DFT results

compound	space group	system	theory	remark	result
LaZnAsTe	P3m1	-	DD-RSH-CAM with spin-orbit coupling	-	calculated minimum direct energy gap less the fundamental gap with the dielectric-dependent range-separated hybrid DD-RSH-CAM 0.24 eV
LaFeGe2O7	P3_221	-	r2SCAN+U	-	volume 13.9 Å³ per atom
Sc3Hf2B4N3	P6_3mc	-	r²SCAN	-	volume 10.7 Å³ per atom
BaSc15Te16	P-3m1	-	r2SCAN+rVV10	-	net magnetic moment μ 0.00 μ_B/atom
TaNb11Si11B	Cm	-	r²SCAN	-	formation energy per atom -0.59 eV/atom
CsRb2As2Cl9	P-3m1	-	HSE06	-	calculated energy gap 3.10 eV
W4Si8N16F	P-6m2	-	r²SCAN	-	net magnetic moment μ 0.00 μ_B/atom
ordered LiCuHg0.5Zn0.5Sn0.5Si0.5S4	P2	-	r²SCAN	-	mass density 4.13 g/cc; decomposition energy (negative if stable) 16 meV atom⁻¹; cohesive energy 3.55 eV/atom
SrIr2P2	Pnma	-	r2SCAN+rVV10	-	mass density 10.56 g/cc; decomposition energy (negative if stable) 228 meV atom⁻¹; cohesive energy 5.64 eV/atom; density of states at the Fermi energy 0.09 per eV per atom
AcAl2	Fd-3m	-	r²SCAN	-	bulk modulus B0 63 GPa
MgZr8Al2Pb4N4	Pm	-	PBEsol	-	net magnetic moment μ 0.00 μ_B/atom
trizirconium tetranitride (Zr3N4)	I4_132	(100) facet	r²SCAN	on (100), C next to Zr, H to N	r2SCAN energy of CH4 fragments coadsorbed on neighboring sites 0.07 eV